Mg2Si2AsP3 (C2, No. 5)
functional: r2SCAN meta-GGA
highest phonon frequency ω_max: 507 1/cm
maximum longitudinal phonon frequency at the Gamma point: 507 1/cm
phonon band center: 279 1/cm
Debye temperature from the mean phonon frequency: 535 K
largest phonon band gap: 25 1/cm
zero-point energy correction: 51.9 meV per atom